ordered LaSn0.5Ge0.5 [No. 6]
functional: HISS
density of states within about 0.4 eV of the Fermi level: 0.563 states/eV per atom
energy of mixing from LaSn and LaGe in the Cmcm structure: 21.20 meV/atom

Y3ZnIn2 [P4/mmm]
functional: DFT (PBEsol)
density of states within about 0.4 eV of the Fermi level: 0.623 states/eV per atom
highest zone-centre vibration of the computed cell: 190.8 cm⁻¹

WC-type tantalum mononitride
functional: DFT (PBEsol)
density of states within about 0.4 eV of the Fermi level: 0.063 states/eV per atom
shear modulus (Hill average): 258.1 GPa
Young's modulus (Hill average): 626.7 GPa
elastic constant C11: 677.4 GPa
elastic constant C12: 217.7 GPa
elastic constant C13: 161.4 GPa
observed: TaN (hexagonal): Young's modulus 590 GPa

SnPd2AgMg2 [No. 12]
functional: BEEF-vdW
density of states within about 0.4 eV of the Fermi level: 0.300 states/eV per atom

VTa2N3 [No. 190]
functional: r2SCAN+SOC
density of states within about 0.4 eV of the Fermi level: 0.253 states/eV per atom

Ru4Nb5Hf3 [No. 139], -1% uniaxial strain parallel to [001]
functional: r2SCAN meta-GGA
density of states within about 0.4 eV of the Fermi level: 0.717 states/eV per atom
energy relative to the unstrained cell: 0.713 meV/atom
uniaxial stress, positive in tension: -1.247 GPa

ZrPtSTe3 [Pm]
functional: r2SCAN meta-GGA
density of states within about 0.4 eV of the Fermi level: 0.222 states/eV per atom

ordered ZrWAl0.75Ga0.25 [No. 38], in the Zr4Nb4Al3Ga lattice
functional: DFT (PBEsol)
density of states within about 0.4 eV of the Fermi level: 0.542 states/eV per atom

Rh9VTi2 [No. 164]
functional: revTPSS
density of states within about 0.4 eV of the Fermi level: 0.779 states/eV per atom

VHf2 [No. 129]
functional: MS0
density of states within about 0.4 eV of the Fermi level: 1.248 states/eV per atom

AgC2Se2O6F6 [P-1]
functional: HSE06+D3(BJ)
density of states within about 0.4 eV of the Fermi level: 0.132 states/eV per atom

Zn4AgInLa6 [No. 139]
functional: HSE12
density of states within about 0.4 eV of the Fermi level: 0.749 states/eV per atom

HgSb2 [No. 164]
functional: mBEEF
density of states within about 0.4 eV of the Fermi level: 0.328 states/eV per atom

VTaHfC2 [No. 5]
functional: DFT (PBEsol)
remark: doubtful: it relaxed to a cell whose proportions differ from the given one's by over 8%
density of states within about 0.4 eV of the Fermi level: 0.362 states/eV per atom
highest zone-centre vibration of the computed cell: 829.2 cm⁻¹
energy of mixing from HfV2C2 and HfTa2C2 in the Immm structure: 38.31 meV/atom

ordered Ti2BiSb2.5As0.5 [No. 38]
functional: DFT (PBEsol)
density of states within about 0.4 eV of the Fermi level: 0.457 states/eV per atom
shear modulus (Hill average): 55.66 GPa
Young's modulus (Hill average): 140.3 GPa
highest zone-centre vibration of the computed cell: 281.0 cm⁻¹
energy of mixing from Ti2BiSb3 and Ti2BiAs3 in the Fmm2 structure: 10.12 meV/atom
Poisson's ratio (Hill average): 0.260

AuAgBa2AsP [No. 8]
functional: r2SCAN meta-GGA
density of states within about 0.4 eV of the Fermi level: 0.084 states/eV per atom
energy of mixing from Ba2Ag2AsP and Ba2Au2AsP in the P-6m2 structure: 3.833 meV/atom

CaPd2Zn2 [Fmmm]
functional: r2SCAN meta-GGA
density of states within about 0.4 eV of the Fermi level: 0.330 states/eV per atom

MoV [No. 221]
functional: r2SCAN meta-GGA
density of states within about 0.4 eV of the Fermi level: 0.845 states/eV per atom
shear modulus (Hill average): 64.68 GPa
Young's modulus (Hill average): 177.9 GPa
highest zone-centre vibration of the computed cell: 299.5 cm⁻¹
energy of mixing from Mo and V in the Im-3m structure: -130.7 meV/atom
Poisson's ratio (Hill average): 0.376

TiHfP [No. 129]
functional: HSE06 hybrid DFT
density of states within about 0.4 eV of the Fermi level: 0.393 states/eV per atom
highest zone-centre vibration of the computed cell: 424.4 cm⁻¹

AlGa2N2Sb [No. 156]
functional: WC
density of states within about 0.4 eV of the Fermi level: 0.189 states/eV per atom

arsenic monosulfide (AsS) [No. 12]
functional: DFT-LDA
density of states within about 0.4 eV of the Fermi level: 0.146 states/eV per atom

In2B5N4As3 [No. 8]
functional: r2SCAN+SOC
density of states within about 0.4 eV of the Fermi level: 0.167 states/eV per atom

PtNiCoSc3 [No. 139]
functional: DFT-LDA
density of states within about 0.4 eV of the Fermi level: 0.673 states/eV per atom
largest spin moment on one atom: 0.000 μB

AlHf2N [No. 12]
functional: optB88-vdW
density of states within about 0.4 eV of the Fermi level: 0.347 states/eV per atom

PbYGe [No. 6]
functional: DFT (PBEsol)
remark: doubtful
density of states within about 0.4 eV of the Fermi level: 0.482 states/eV per atom

NiZrSi2 [No. 51], in the ZrTiSi2 lattice
functional: r2SCAN meta-GGA
density of states within about 0.4 eV of the Fermi level: 0.388 states/eV per atom

AgZr2Ti [No. 65]
functional: DFT (PBEsol)
density of states within about 0.4 eV of the Fermi level: 0.869 states/eV per atom
highest zone-centre vibration of the computed cell: 247.9 cm⁻¹

MoW5Ru2C2N2 [C2]
functional: optB88-vdW
density of states within about 0.4 eV of the Fermi level: 0.519 states/eV per atom

Zn2Sr [No. 65]
functional: HSE06 hybrid DFT
remark: doubtful: the cell's symmetry or starting geometry may have kept it from a lower structure
density of states within about 0.4 eV of the Fermi level: 0.611 states/eV per atom

V3Zn6Al2Ga [C2/m]
functional: r2SCAN meta-GGA
density of states within about 0.4 eV of the Fermi level: 0.332 states/eV per atom

Ga2In4N5As [No. 156]
functional: DFT (PBEsol)
density of states within about 0.4 eV of the Fermi level: 0.147 states/eV per atom
shear modulus (Hill average): 36.10 GPa
Young's modulus (Hill average): 98.25 GPa
elastic constant C11: 180.0 GPa
elastic constant C12: 84.50 GPa
elastic constant C13: 78.22 GPa

Zr3NiO [Cmcm]
functional: MS-B86bl
density of states within about 0.4 eV of the Fermi level: 0.692 states/eV per atom